Relaxed structures from a DFT study of these cases:
- a Si dangling bond (backed by two O and one Si) with added OH near the interface of SiO2 on Si(001) (model 2)
- a Si dangling bond (backed by two O and one Si) near the interface of SiO2 on Si(001) (model 2)

They can include metastable forms and reference structures, such as a clean host or a free molecule. Learned potentials proposed many of the starting structures, and made any amorphous part.

A periodic cell (H6O85Si167), relaxed in r2SCAN:
258
Lattice="12.1738 0 0 0 12.1738 0 0.0833 -0.0539 29.9199" pbc="T T T"
H 12.123 8.182 0.055
Si 9.069 6.953 0.205
Si 7.027 10.749 0.537
Si 4.11 5.249 0.665
O 7.851 7.935 0.659
Si 0.934 0.409 0.816
O 8.605 5.576 0.921
H 3.527 1.233 1.11
Si 10.062 3.01 1.086
O 3.863 6.799 1.055
Si 11.164 7.757 1.09
O 2.043 11.422 1.14
Si 4.912 1.761 1.215
Si 0.026 4.098 1.216
Si 10.908 11.645 1.256
Si 7.314 8.842 1.937
O 2.984 9.099 1.883
Si 6.144 0.054 2.21
Si 8.734 4.591 2.226
Si 1.133 2.335 2.296
Si 4.736 3.758 2.367
Si 3.539 7.649 2.412
Si 9.919 1.152 2.479
Si 12.053 6.068 2.462
Si 10.992 9.656 2.463
Si 2.511 10.563 2.452
Si 6.739 4.271 3.531
Si 5.586 7.999 3.504
Si 7.928 0.661 3.633
Si 9.03 9.187 3.618
Si 4.351 11.495 3.613
Si 2.957 3.004 3.679
Si 1.795 6.675 3.703
Si 10.272 5.457 3.818
Si 0.635 10.221 3.827
Si 11.646 1.811 3.873
Si 6.127 6.124 4.894
Si 3.676 1.161 4.975
Si 7.307 2.476 4.989
Si 9.636 7.347 5.043
Si 4.937 9.712 5.015
Si 8.489 10.992 5.016
Si 2.39 4.836 5.05
Si 0.047 12.105 5.128
Si 10.97 3.654 5.157
Si 1.22 8.428 5.167
Si 4.289 5.476 6.308
Si 1.893 0.56 6.418
Si 5.486 1.827 6.35
Si 9.11 3.03 6.426
Si 7.854 6.7 6.403
Si 11.499 7.883 6.432
Si 3.101 9.091 6.403
Si 6.702 10.356 6.404
Si 10.333 11.536 6.402
Si 0.615 4.267 6.485
Si 6.094 0.008 7.739
Si 4.88 3.655 7.717
Si 3.678 7.268 7.746
Si 9.736 1.188 7.763
Si 1.249 2.395 7.773
Si 8.497 4.869 7.764
Si 12.139 6.085 7.818
Si 7.277 8.527 7.768
Si 10.935 9.724 7.781
Si 2.482 10.916 7.775
Si 7.918 0.578 9.113
Si 11.583 1.771 9.12
Si 3.066 3.033 9.118
Si 6.686 4.244 9.127
Si 1.831 6.709 9.122
Si 5.463 7.913 9.133
Si 9.107 9.115 9.125
Si 0.619 10.327 9.115
Si 4.291 11.567 9.123
Si 10.315 5.455 9.155
Si 3.667 1.198 10.496
Si 7.286 2.383 10.469
Si 10.939 3.591 10.465
Si 2.44 4.869 10.459
Si 6.097 6.095 10.477
Si 9.724 7.311 10.491
Si 1.223 8.529 10.508
Si 4.869 9.752 10.494
Si 8.524 10.939 10.494
Si 12.194 12.126 10.514
Si 9.114 2.95 11.819
Si 0.597 4.243 11.787
Si 4.272 5.478 11.819
Si 6.695 10.361 11.848
Si 1.859 0.557 11.879
Si 5.483 1.785 11.873
Si 7.909 6.725 11.853
Si 11.542 7.932 11.856
Si 3.042 9.179 11.869
Si 10.361 11.496 11.874
Si 1.243 2.434 13.138
Si 8.498 4.819 13.091
Si 12.12 6.062 13.131
Si 3.688 7.33 13.147
Si 9.706 1.124 13.219
Si 4.9 3.652 13.179
Si 7.349 8.592 13.226
Si 10.975 9.713 13.326
Si 6.034 12.119 13.272
Si 2.432 10.935 13.355
Si 1.799 6.727 14.38
Si 11.595 1.786 14.453
Si 3.072 3.034 14.497
Si 6.74 4.261 14.528
Si 10.268 5.418 14.465
Si 5.518 7.951 14.521
Si 7.867 0.503 14.615
Si 9.132 9.156 14.713
Si 0.596 10.337 14.767
Si 4.27 11.489 14.76
Si 2.536 4.972 15.698
Si 10.967 3.592 15.778
Si 6.349 6.19 15.823
Si 7.399 2.441 15.854
Si 9.399 7.101 15.873
Si 12.142 0.132 16.019
Si 3.654 1.277 15.953
Si 1.155 8.337 15.97
Si 4.868 9.556 16.136
Si 8.481 10.963 16.182
O 7.865 6.645 16.442
Si 0.601 4.478 16.956
Si 4.219 6.013 17.043
Si 11.482 7.283 17.131
Si 5.556 1.976 17.18
Si 9.351 2.601 17.192
Si 10.096 0.264 17.257
Si 1.787 0.895 17.34
Si 3.206 8.212 17.286
O 12.117 5.85 17.612
Si 6.747 9.932 17.598
O 5.309 3.3 18.094
O 6.018 0.801 18.187
H 2.158 11.941 18.232
Si 1.445 2.978 18.505
O 11.324 8.104 18.517
O 9.157 3.391 18.646
Si 4.258 4.368 18.708
O 2.984 8.541 18.885
O 2.876 3.577 19.033
Si 6.012 11.606 19.036
O 9.87 10.159 19.214
O 6.287 6.992 19.419
O 8.835 7.811 19.428
Si 7.266 8.308 19.355
Si 10.469 11.65 19.418
Si 10.23 8.636 19.558
O 4.509 11.393 19.614
O 0.465 2.893 19.794
O 12.041 11.663 19.869
O 4.853 4.885 20.123
Si 8.918 3.246 20.247
O 7.03 11.793 20.273
O 7.894 2.034 20.514
Si 2.948 8.329 20.491
Si 5.383 6.327 20.615
O 9.634 0.103 20.659
O 6.928 9.144 20.723
O 2.314 0.022 20.803
O 4.095 7.263 20.944
O 1.455 7.9 20.947
Si 8.11 0.521 21.036
O 10.318 2.916 20.981
O 8.261 4.543 20.973
O 10.974 8.639 20.984
Si 3.648 11.272 20.97
Si 11.899 2.738 21.212
O 3.248 9.733 21.216
Si 0.74 12.087 21.181
H 7.082 8.726 21.576
Si 12.206 7.89 21.722
O 0.147 1.288 21.787
O 11.732 6.349 21.791
O 6.319 6.019 21.918
O 4.543 11.731 22.226
O 0.162 3.832 22.302
Si 7.351 4.81 22.301
O 0.657 10.949 22.299
H 7.938 0.401 22.487
O 6.599 3.437 22.749
Si 12.029 5.271 22.944
O 0.118 8.604 23.186
O 8.255 5.253 23.579
Si 12.225 10.182 23.566
O 4.97 1.587 23.743
O 1.163 5.789 23.716
Si 4.594 0.022 23.764
O 10.714 10.729 23.789
O 10.826 5.289 24.007
Si 6.12 2.651 24.087
O 3.14 11.929 24.425
Si 9.431 4.795 24.606
O 5.707 11.405 24.617
O 9.541 3.179 24.714
O 7.331 1.851 24.824
O 8.205 10.644 24.758
O 6.328 8.884 24.937
O 0.968 10.479 24.875
O 3.244 5.22 25.017
O 5.613 6.36 24.952
Si 9.727 11.095 25.019
O 5.5 3.749 25.087
O 9.67 0.539 25.218
Si 1.659 5.405 25.189
Si 6.725 10.4 25.34
Si 8.837 1.916 25.431
Si 4.752 5.103 25.5
Si 2.389 10.98 25.489
O 0.98 3.978 25.604
Si 6.054 7.609 25.877
O 3.324 9.715 25.873
O 9.213 5.463 26.068
O 1.284 6.622 26.194
O 10.298 10.181 26.224
O 2.919 2.456 26.553
O 7.39 7.254 26.715
O 0.455 1.557 26.814
Si 1.383 2.911 26.764
O 4.865 7.918 26.927
O 2.149 11.751 26.886
O 8.779 2.231 27.013
O 6.671 10.54 26.971
O 4.739 5.17 27.117
H 3.628 2.649 27.177
Si 8.286 6.03 27.269
Si 3.735 9.005 27.28
O 12.019 8.505 27.491
Si 1.095 7.435 27.585
Si 11.125 9.875 27.568
Si 0.901 0.232 27.67
O 7.313 4.82 27.756
O 12 11.213 27.847
O 2.429 8.303 27.922
O 5.438 2.923 28.076
O 1.147 3.695 28.142
Si 5.779 4.515 28.152
O 5.511 0.3 28.258
O 4.418 10.063 28.314
Si 5.835 10.872 28.352
O 9.282 0.15 28.489
Si 8.881 1.721 28.528
O 9.159 6.597 28.516
O 0.926 6.283 28.73
O 10.003 9.784 28.759
Si 5.868 1.679 29.038
O 1.271 0.744 29.165
O 7.463 1.826 29.291
Si 1.315 4.79 29.296
O 9.885 2.645 29.394
O 5.498 5.129 29.611
Si 9.391 11.094 29.581
O 2.887 4.721 29.746

A periodic cell (H6O85Si167), relaxed in r2SCAN:
258
Lattice="12.1738 0 0 0 12.1738 0 0.0833 -0.0539 29.9199" pbc="T T T"
H 12.121 8.181 0.054
Si 9.066 6.951 0.204
Si 7.024 10.749 0.535
Si 4.104 5.248 0.663
O 7.849 7.935 0.658
Si 0.931 0.408 0.813
O 8.602 5.577 0.924
H 3.524 1.233 1.112
Si 10.058 3.01 1.088
O 3.857 6.799 1.054
Si 11.162 7.757 1.088
O 2.041 11.422 1.14
Si 4.91 1.761 1.216
Si 0.021 4.099 1.217
Si 10.906 11.644 1.255
Si 7.312 8.843 1.935
O 2.981 9.1 1.883
Si 6.143 0.053 2.209
Si 8.73 4.592 2.228
Si 1.13 2.335 2.294
Si 4.733 3.759 2.367
Si 3.535 7.649 2.412
Si 9.917 1.151 2.478
Si 12.05 6.069 2.461
Si 10.989 9.656 2.462
Si 2.509 10.564 2.452
Si 6.735 4.273 3.531
Si 5.583 8 3.502
Si 7.925 0.661 3.633
Si 9.027 9.188 3.617
Si 4.349 11.497 3.612
Si 2.953 3.005 3.677
Si 1.791 6.676 3.703
Si 10.269 5.459 3.818
Si 0.631 10.223 3.826
Si 11.643 1.812 3.872
Si 6.125 6.126 4.894
Si 3.673 1.163 4.973
Si 7.304 2.478 4.987
Si 2.387 4.838 5.049
Si 9.633 7.35 5.042
Si 4.934 9.713 5.013
Si 8.487 10.993 5.015
Si 0.044 12.106 5.127
Si 10.967 3.655 5.156
Si 1.217 8.43 5.167
Si 5.483 1.829 6.348
Si 4.286 5.479 6.307
Si 1.89 0.563 6.417
Si 9.107 3.033 6.424
Si 7.851 6.703 6.403
Si 11.496 7.886 6.431
Si 3.098 9.093 6.402
Si 6.699 10.358 6.402
Si 10.33 11.539 6.402
Si 0.612 4.269 6.484
Si 6.091 0.01 7.737
Si 4.877 3.658 7.715
Si 3.675 7.271 7.745
Si 9.733 1.192 7.761
Si 1.246 2.398 7.771
Si 8.495 4.872 7.764
Si 12.137 6.088 7.817
Si 7.274 8.53 7.767
Si 10.932 9.727 7.78
Si 2.478 10.919 7.774
Si 7.915 0.582 9.111
Si 11.58 1.776 9.118
Si 3.063 3.037 9.116
Si 6.683 4.248 9.125
Si 1.828 6.713 9.121
Si 5.459 7.916 9.132
Si 9.103 9.119 9.124
Si 0.616 10.332 9.114
Si 4.288 11.571 9.121
Si 10.314 5.459 9.155
Si 3.664 1.202 10.493
Si 7.282 2.388 10.466
Si 10.939 3.596 10.464
Si 2.437 4.873 10.457
Si 6.094 6.098 10.476
Si 9.721 7.316 10.489
Si 1.22 8.534 10.506
Si 4.865 9.756 10.492
Si 8.521 10.944 10.492
Si 12.19 12.132 10.512
Si 9.111 2.956 11.815
Si 0.596 4.246 11.789
Si 4.269 5.482 11.818
Si 6.691 10.366 11.845
Si 1.856 0.564 11.876
Si 5.479 1.79 11.87
Si 7.905 6.729 11.851
Si 11.539 7.937 11.853
Si 3.039 9.185 11.867
Si 10.358 11.502 11.872
Si 1.245 2.438 13.141
Si 8.494 4.823 13.089
Si 12.118 6.068 13.128
Si 3.683 7.335 13.143
Si 9.705 1.132 13.215
Si 4.895 3.656 13.179
Si 7.345 8.598 13.221
Si 10.973 9.719 13.323
Si 6.03 12.125 13.267
Si 2.427 10.943 13.351
Si 1.796 6.733 14.377
Si 11.594 1.793 14.451
Si 3.074 3.037 14.507
Si 6.735 4.267 14.525
Si 10.264 5.425 14.46
Si 5.513 7.957 14.515
Si 7.864 0.512 14.607
Si 9.129 9.162 14.707
Si 0.592 10.344 14.764
Si 4.265 11.498 14.755
Si 2.531 4.981 15.698
Si 10.967 3.602 15.774
Si 6.344 6.197 15.819
Si 7.395 2.447 15.85
Si 9.394 7.107 15.868
Si 12.14 0.139 16.017
Si 3.661 1.279 15.968
Si 1.152 8.345 15.966
Si 4.858 9.566 16.123
Si 8.477 10.975 16.17
O 7.861 6.65 16.434
Si 0.595 4.492 16.959
Si 4.214 6.024 17.038
Si 11.476 7.296 17.124
Si 5.564 1.99 17.197
Si 9.349 2.61 17.182
Si 10.093 0.271 17.255
Si 1.783 0.906 17.343
Si 3.203 8.22 17.284
O 12.11 5.864 17.614
Si 6.741 9.94 17.572
O 5.302 3.323 18.092
O 6.055 0.85 18.243
H 2.144 11.952 18.239
Si 1.437 2.992 18.508
O 11.313 8.132 18.501
O 9.147 3.404 18.633
Si 4.249 4.389 18.71
O 2.987 8.546 18.883
O 2.87 3.589 19.032
Si 6.009 11.616 19.015
O 9.847 10.172 19.229
O 6.277 7.017 19.447
O 8.821 7.829 19.4
Si 7.252 8.327 19.358
Si 10.468 11.656 19.417
Si 10.217 8.643 19.551
O 4.516 11.414 19.616
O 0.452 2.903 19.793
O 12.038 11.662 19.871
O 4.839 4.912 20.119
Si 8.898 3.242 20.229
O 7.048 11.718 20.288
O 7.87 2.015 20.455
Si 2.942 8.336 20.491
Si 5.377 6.347 20.642
O 9.631 0.106 20.664
O 2.311 0.038 20.804
O 6.881 9.078 20.756
O 1.445 7.912 20.938
H 7.08 10.018 20.858
Si 8.11 0.529 21.025
O 10.293 2.893 20.964
O 8.241 4.524 20.97
O 4.077 7.271 20.96
O 10.965 8.637 20.974
Si 3.642 11.285 20.968
Si 11.877 2.738 21.206
O 3.237 9.748 21.203
Si 0.737 12.092 21.182
Si 12.197 7.893 21.714
O 0.134 1.291 21.781
O 11.728 6.351 21.788
O 6.291 5.985 21.939
O 4.55 11.737 22.219
O 0.125 3.831 22.3
Si 7.336 4.795 22.305
O 0.658 10.956 22.302
H 7.917 0.428 22.473
O 6.604 3.406 22.746
Si 12.015 5.274 22.945
O 0.11 8.607 23.178
O 8.245 5.23 23.58
Si 12.221 10.183 23.564
O 1.157 5.778 23.713
Si 4.591 0.015 23.765
O 4.962 1.581 23.755
O 10.711 10.733 23.787
O 10.816 5.298 24.011
Si 6.12 2.64 24.092
O 3.134 11.913 24.415
Si 9.424 4.789 24.607
O 5.705 11.399 24.612
O 9.545 3.174 24.716
O 7.332 1.841 24.83
O 8.202 10.649 24.758
O 0.964 10.471 24.876
O 3.242 5.209 25.011
O 5.611 6.356 24.956
O 6.322 8.882 24.951
Si 9.725 11.093 25.02
O 5.503 3.747 25.084
O 9.673 0.536 25.223
Si 1.658 5.397 25.185
Si 6.724 10.396 25.34
Si 8.838 1.912 25.435
Si 4.749 5.098 25.497
Si 2.385 10.969 25.487
O 0.979 3.972 25.605
Si 6.051 7.604 25.881
O 3.321 9.706 25.873
O 9.204 5.455 26.07
O 1.286 6.616 26.192
O 10.297 10.176 26.221
O 2.916 2.448 26.563
O 7.385 7.249 26.722
O 0.453 1.552 26.812
Si 1.38 2.906 26.766
O 4.861 7.908 26.933
O 2.147 11.746 26.882
O 8.777 2.231 27.016
O 6.671 10.548 26.971
O 4.731 5.161 27.115
H 3.628 2.657 27.177
Si 8.281 6.024 27.271
Si 3.733 8.998 27.28
O 12.016 8.499 27.488
Si 1.093 7.43 27.581
Si 11.124 9.87 27.565
Si 0.901 0.226 27.667
O 7.307 4.814 27.76
O 12 11.207 27.845
O 2.425 8.3 27.923
O 5.432 2.92 28.078
O 1.138 3.691 28.142
Si 5.772 4.512 28.151
O 5.501 0.297 28.261
O 4.416 10.058 28.312
Si 5.831 10.871 28.35
O 9.282 0.149 28.489
Si 8.877 1.719 28.53
O 9.157 6.59 28.517
O 0.921 6.279 28.728
O 10.002 9.782 28.758
Si 5.863 1.676 29.039
O 1.27 0.739 29.162
O 7.458 1.82 29.291
Si 1.309 4.787 29.294
O 9.879 2.645 29.397
O 5.491 5.128 29.61
Si 9.39 11.091 29.579
O 2.881 4.718 29.745

A periodic cell (H6O85Si167), relaxed in HSE06:
258
Lattice="12.1738 0 0 0 12.1738 0 0.0833 -0.0539 29.9199" pbc="T T T"
H 12.099 8.156 0.072
Si 9.047 6.939 0.232
Si 7.03 10.742 0.553
Si 4.108 5.252 0.686
O 7.835 7.92 0.694
Si 0.933 0.401 0.838
O 8.597 5.566 0.956
Si 10.053 3.005 1.113
O 3.896 6.801 1.091
Si 11.144 7.745 1.113
H 3.528 1.225 1.171
Si 4.915 1.753 1.247
Si 0.012 4.096 1.238
O 2.046 11.426 1.173
Si 10.912 11.635 1.285
O 2.987 9.098 1.909
Si 7.311 8.842 1.961
Si 6.154 0.046 2.229
Si 1.13 2.335 2.307
Si 8.735 4.586 2.259
Si 4.743 3.757 2.383
Si 3.546 7.652 2.436
Si 9.924 1.145 2.501
Si 12.046 6.064 2.484
Si 10.993 9.646 2.486
Si 2.515 10.56 2.475
Si 5.589 8.006 3.529
Si 6.739 4.269 3.554
Si 9.03 9.186 3.636
Si 4.358 11.493 3.628
Si 7.932 0.657 3.651
Si 2.957 3.003 3.685
Si 1.794 6.674 3.714
Si 10.272 5.455 3.842
Si 0.636 10.216 3.843
Si 11.65 1.812 3.886
Si 6.131 6.125 4.908
Si 3.68 1.162 4.98
Si 7.309 2.473 5.003
Si 4.94 9.716 5.034
Si 8.493 10.991 5.03
Si 2.392 4.835 5.056
Si 9.637 7.349 5.057
Si 0.049 12.103 5.136
Si 10.974 3.651 5.17
Si 1.223 8.424 5.18
Si 4.291 5.476 6.312
Si 1.897 0.561 6.42
Si 5.487 1.827 6.356
Si 9.113 3.029 6.434
Si 7.856 6.701 6.414
Si 11.5 7.884 6.44
Si 3.103 9.091 6.412
Si 6.707 10.359 6.416
Si 10.337 11.536 6.41
Si 0.62 4.268 6.492
Si 6.096 0.011 7.743
Si 4.883 3.657 7.718
Si 3.681 7.268 7.748
Si 9.741 1.189 7.766
Si 1.254 2.395 7.773
Si 8.502 4.869 7.769
Si 12.143 6.086 7.822
Si 7.28 8.528 7.774
Si 10.939 9.726 7.785
Si 2.483 10.918 7.777
Si 7.922 0.581 9.111
Si 11.588 1.774 9.116
Si 3.07 3.035 9.115
Si 6.689 4.246 9.125
Si 1.834 6.713 9.121
Si 5.465 7.914 9.133
Si 9.109 9.117 9.126
Si 0.623 10.331 9.114
Si 4.293 11.57 9.12
Si 10.32 5.457 9.156
Si 3.67 1.201 10.489
Si 7.289 2.385 10.462
Si 10.946 3.593 10.459
Si 2.444 4.872 10.452
Si 6.101 6.096 10.471
Si 9.728 7.314 10.487
Si 1.227 8.534 10.504
Si 4.871 9.755 10.486
Si 8.528 10.944 10.488
Si 12.198 12.131 10.508
Si 9.119 2.952 11.805
Si 0.603 4.246 11.778
Si 4.276 5.481 11.809
Si 7.911 6.729 11.844
Si 11.546 7.938 11.846
Si 6.695 10.368 11.835
Si 1.863 0.562 11.868
Si 5.486 1.788 11.863
Si 3.046 9.186 11.86
Si 10.365 11.501 11.864
Si 1.251 2.438 13.126
Si 8.501 4.818 13.073
Si 12.124 6.066 13.114
Si 3.693 7.336 13.129
Si 9.711 1.129 13.203
Si 4.904 3.656 13.165
Si 7.351 8.601 13.206
Si 10.981 9.721 13.313
Si 2.434 10.943 13.341
Si 6.034 12.123 13.258
Si 11.6 1.792 14.433
Si 10.271 5.418 14.441
Si 1.803 6.735 14.355
Si 3.081 3.037 14.485
Si 6.745 4.262 14.508
Si 5.521 7.961 14.499
Si 7.872 0.508 14.591
Si 9.133 9.166 14.688
Si 4.27 11.497 14.744
Si 0.602 10.345 14.751
Si 2.541 4.983 15.67
Si 7.402 2.439 15.832
Si 10.974 3.598 15.755
Si 6.358 6.199 15.789
Si 9.402 7.107 15.835
Si 3.664 1.283 15.946
Si 1.161 8.342 15.944
Si 12.151 0.144 15.997
Si 4.866 9.565 16.11
Si 8.483 10.974 16.154
O 7.872 6.651 16.401
Si 0.604 4.497 16.928
Si 4.228 6.03 16.998
Si 11.481 7.295 17.089
Si 10.104 0.27 17.226
Si 5.565 1.994 17.174
Si 9.354 2.604 17.16
Si 1.786 0.926 17.324
Si 3.209 8.213 17.26
O 12.108 5.863 17.572
Si 6.745 9.952 17.56
O 5.316 3.339 18.047
O 6.033 0.857 18.231
H 2.15 11.982 18.227
Si 1.453 3.016 18.487
O 11.319 8.123 18.467
O 9.141 3.391 18.61
Si 4.269 4.403 18.672
O 2.984 8.506 18.862
O 2.892 3.606 18.989
Si 6.008 11.628 19.005
O 9.889 10.171 19.196
Si 7.27 8.343 19.347
O 6.291 7.039 19.442
O 8.835 7.843 19.374
Si 10.487 11.66 19.389
Si 10.237 8.641 19.523
O 4.527 11.413 19.623
O 0.492 2.953 19.788
O 12.052 11.691 19.851
O 4.858 4.926 20.08
Si 8.914 3.239 20.209
O 7.056 11.729 20.267
O 7.889 2.015 20.454
Si 2.947 8.316 20.471
O 9.638 0.099 20.628
Si 5.394 6.349 20.624
O 6.924 9.097 20.745
O 2.32 0.027 20.799
H 7.097 10.041 20.829
O 10.319 2.894 20.917
O 4.092 7.267 20.948
O 1.457 7.887 20.933
O 10.986 8.626 20.942
Si 8.126 0.525 21.006
O 8.263 4.514 20.967
Si 3.644 11.271 20.965
Si 11.899 2.764 21.185
O 3.232 9.735 21.168
Si 0.744 12.11 21.167
Si 12.208 7.895 21.705
O 0.164 1.32 21.753
O 11.726 6.362 21.812
O 6.306 5.972 21.916
O 4.535 11.699 22.232
O 0.109 3.846 22.301
Si 7.35 4.786 22.293
O 0.632 10.99 22.295
H 7.944 0.407 22.454
O 6.612 3.403 22.736
Si 12.005 5.28 22.962
O 0.12 8.632 23.154
O 8.25 5.217 23.575
Si 12.222 10.201 23.556
O 4.988 1.559 23.73
O 1.144 5.77 23.737
Si 4.603 -0.001 23.768
O 10.712 10.732 23.807
O 10.807 5.3 24.027
Si 6.12 2.64 24.079
O 3.157 11.919 24.442
Si 9.416 4.793 24.622
O 5.721 11.385 24.61
O 7.332 1.865 24.838
O 9.545 3.182 24.753
O 8.208 10.633 24.788
O 0.979 10.483 24.855
O 3.227 5.224 25.033
O 5.603 6.35 24.963
O 6.325 8.873 24.976
Si 9.726 11.093 25.036
O 5.47 3.741 25.05
O 9.658 0.537 25.223
Si 1.645 5.401 25.21
Si 6.726 10.386 25.357
Si 8.834 1.915 25.452
Si 4.739 5.092 25.494
Si 2.385 10.979 25.496
O 0.973 3.98 25.643
Si 6.036 7.593 25.895
O 3.306 9.714 25.9
O 9.18 5.468 26.078
O 1.267 6.622 26.209
O 10.306 10.19 26.242
O 2.903 2.44 26.572
Si 1.377 2.909 26.795
O 7.356 7.234 26.753
O 0.443 1.563 26.856
O 4.835 7.897 26.93
O 2.127 11.756 26.883
O 8.773 2.208 27.036
O 6.657 10.551 26.985
O 4.738 5.137 27.11
H 3.62 2.633 27.181
Si 8.262 6.016 27.292
Si 3.722 8.992 27.295
O 12.012 8.507 27.511
Si 1.082 7.432 27.598
Si 11.122 9.877 27.587
Si 0.895 0.229 27.691
O 7.299 4.797 27.774
O 2.416 8.295 27.937
O 12 11.21 27.871
O 5.418 2.904 28.1
O 1.167 3.691 28.176
Si 5.764 4.494 28.159
O 5.48 0.281 28.295
O 4.421 10.034 28.332
Si 5.826 10.86 28.369
O 9.289 0.153 28.532
O 9.13 6.578 28.545
Si 8.868 1.714 28.554
O 0.908 6.28 28.741
O 10.003 9.789 28.777
Si 5.849 1.661 29.06
O 1.272 0.724 29.188
O 7.442 1.801 29.3
Si 1.302 4.796 29.321
O 9.852 2.651 29.427
O 5.472 5.117 29.61
Si 9.395 11.09 29.608
O 2.86 4.747 29.805
